Calculated properties

| Compound | Symmetry | Theory | Result |
|---|---|---|---|
| Au$_4$Ge | Cmmm, No. 65 | r²SCAN | ε″ (interband, 3 eV) 7.6; ε″ (interband, 5 eV) 5.5 |
| Sc$_6$PtCu$_5$ | Cmmm, No. 65 | r²SCAN | ε″ (interband, 3 eV) 6.9; ε″ (interband, 5 eV) 9.4 |
| Pt$_{15}$Zn$_4$Sb | P4/mmm, No. 123 | r²SCAN | ε″ (interband, 3 eV) 17; ε″ (interband, 5 eV) 6.2 |
| TaNi$_5$Zn$_4$ | P4/mmm, No. 123 | r²SCAN | ε″ (interband, 0.5 eV) 84; ε″ (interband, 0.75 eV) 48; ε″ (interband, 1 eV) 33; ε″ (interband, 1.25 eV) 24; ε″ (interband, 1.5 eV) 22; ε″ (interband, 2 eV) 16 |
| Pt$_2$AgB$_2$ | I4/mmm, No. 139 | r²SCAN | ε″ (interband, 3 eV) 17; ε″ (interband, 5 eV) 7.5 |
| Ta$_2$VGa$_2$ | P4/mbm, No. 127 | r²SCAN | ε″ (interband, 0.5 eV) 50; ε″ (interband, 0.75 eV) 44; ε″ (interband, 1 eV) 33; ε″ (interband, 1.25 eV) 27; ε″ (interband, 1.5 eV) 23; ε″ (interband, 2 eV) 19 |
| Sn5AsSe4 | I4/m | r2SCAN+rVV10 | ε″ (interband, 3 eV) 18; ε″ (interband, 5 eV) 4.0 |
| Hf$_2$Pd$_3$ | Cmcm, No. 63 | r²SCAN | ε″ (interband, 0.5 eV) 43; ε″ (interband, 0.75 eV) 43; ε″ (interband, 1 eV) 30; ε″ (interband, 1.25 eV) 17; ε″ (interband, 1.5 eV) 8.0; ε″ (interband, 2 eV) 8.0 |
| Sc$_4$ZrCo | P4/mmm, No. 123 | r²SCAN | ε″ (interband, 3 eV) 11; ε″ (interband, 5 eV) 5.8 |
| La$_2$CuZn$_3$ | Fmmm, No. 69 | r²SCAN | ε″ (interband, 0.5 eV) 81; ε″ (interband, 0.75 eV) 48; ε″ (interband, 1 eV) 40; ε″ (interband, 1.25 eV) 36; ε″ (interband, 1.5 eV) 26; ε″ (interband, 2 eV) 14 |
| In$_3$Ga$_2$Bi$_2$ | C2/m, No. 12 | r2SCAN+rVV10 | ε″ (interband, 3 eV) 11; ε″ (interband, 5 eV) 3.3 |
| LaYTe$_2$ | R$\bar{3}$m, No. 166 | r2SCAN+rVV10 | ε″ (interband, 3 eV) 1.6; ε″ (interband, 5 eV) 10 |
| Ba$_2$AgZnSn$_2$ | P$\bar{6}$m2, No. 187 | r²SCAN | ε″ (interband, 0.5 eV) 10; ε″ (interband, 0.75 eV) 16; ε″ (interband, 1 eV) 25; ε″ (interband, 1.25 eV) 23; ε″ (interband, 1.5 eV) 14; ε″ (interband, 2 eV) 14 |
| Mn2Co4Ga2C | I4/mmm | r²SCAN | ε″ (interband, 3 eV) 15; ε″ (interband, 5 eV) 10 |
| BaPt$_2$Ga$_4$ | Immm, No. 71 | r²SCAN | ε″ (interband, 3 eV) 9.9; ε″ (interband, 5 eV) 7.5 |
| TiZn$_7$ | R$\bar{3}$m, No. 166 | r²SCAN | ε″ (interband, 0.5 eV) 40; ε″ (interband, 0.75 eV) 38; ε″ (interband, 1 eV) 38; ε″ (interband, 1.25 eV) 33; ε″ (interband, 1.5 eV) 34; ε″ (interband, 2 eV) 31 |